Computed values

the reaction HCHO* → CH2* + O* on Rh(111) precovered with 1.9 acac per nm², 1.57 nm² cell, acac: acetylacetonate by rev-vdW-DF2 => r(C···O) of the scissile bond in the transition structure 2.08 Å, ν‡ (magnitude of the imaginary frequency, fixed slab) 411 cm-1, net Bader charge on the adsorbate in the activated complex -0.68 e, zero-point energy correction to the forward activation energy -0.07 eV
scission of surface-bound COOH into surface-bound CO and OH on the Al/Ru termination of RuAl(110) by rev-vdW-DF2 (remark: the saddle is mainly another motion than the bond's breaking) => r(C···O) of the scissile bond in the transition structure 1.43 Å, ν‡ (magnitude of the imaginary frequency, fixed slab) 83 cm-1, net Bader charge on the adsorbate in the activated complex -0.78 e, zero-point energy correction to the forward activation energy -0.05 eV
HCHO* → CH2* + O* on Cp-precovered Ir(111) (1.9 Cp/nm²), in-plane cell area 1.61 nm² by rev-vdW-DF2 (remark: the layer has a lower arrangement that the search missed) => r(C···O) of the scissile bond in the transition structure 2.17 Å, ν‡ (magnitude of the imaginary frequency, fixed slab) 348 cm-1, net Bader charge on the adsorbate in the activated complex -0.78 e, zero-point energy correction to the forward activation energy -0.08 eV